First-principles data

[r2SCAN] LaRhIrSi₂ (I4̄m2): number of 5d electrons per lanthanum atom in filled states = 2.2, band center ε_5d − EF of occupied La states = -3.09 eV, number of 4f electrons per lanthanum atom in filled states = 0.2, band center ε_4f − EF of occupied La states = -2.36 eV, number of 4d electrons per rhodium atom in filled states = 8.3, band center ε_4d − EF of occupied Rh states = -3.51 eV
[r2SCAN+rVV10] RhGeSe₄ (C2/m): number of 4d electrons per rhodium atom in filled states = 7.9, band center ε_4d − EF of occupied Rh states = -2.69 eV, number of 4s electrons per germanium atom in filled states = 1.4, band center ε_4s − EF of occupied Ge states = -8.73 eV, number of 4p electrons per germanium atom in filled states = 2.3, number of 4p electrons per selenium atom in filled states = 4.2
[r2SCAN+rVV10] Sc₁₂Os₃Br₁₆ (P1̄): number of 3d electrons per scandium atom in filled states = 1.8, occupied Sc 3d band centre relative to the VBM = -2.60 eV, number of 5d electrons per osmium atom in filled states = 7.1, occupied Os 5d band centre relative to the VBM = -2.13 eV, number of 4p electrons per bromine atom in filled states = 5.4, occupied Br 4p band centre relative to the VBM = -4.31 eV
[r2SCAN] BaNd₂Mo₄O₁₆ (C2/c): number of 2p electrons per oxygen atom in filled states = 4.8, occupied O 2p band centre relative to the VBM = -2.05 eV
[r2SCAN] Ba₄YMg₅ (P4/mmm): number of 5p electrons per barium atom in filled states = 6.0, band center ε_5p − EF of occupied Ba states = -14.19 eV, number of 4d electrons per yttrium atom in filled states = 2.5, band center ε_4d − EF of occupied Y states = -0.97 eV
[r2SCAN] NiGaCm₃S₇ (P6₃): number of 3d electrons per nickel atom in filled states = 8.5, occupied Ni 3d band centre relative to the VBM = -2.21 eV, number of 4s electrons per gallium atom in filled states = 0.9, occupied Ga 4s band centre relative to the VBM = -7.79 eV, number of 4p electrons per gallium atom in filled states = 1.7, Cm 6d electron count per atom (filled states) = 1.9
[r2SCAN+rVV10] Ba₂Te₃O₈ (C2/c): number of 5p electrons per barium atom in filled states = 5.9, occupied Ba 5p band centre relative to the VBM = -10.08 eV, number of 5s electrons per tellurium atom in filled states = 1.3, occupied Te 5s band centre relative to the VBM = -7.68 eV, number of 5p electrons per tellurium atom in filled states = 2.0, occupied Te 5p band centre relative to the VBM = -3.55 eV
[r2SCAN] CaLaAl₃O₇ (Cmm2): number of 2p electrons per oxygen atom in filled states = 5.2, occupied O 2p band centre relative to the VBM = -1.77 eV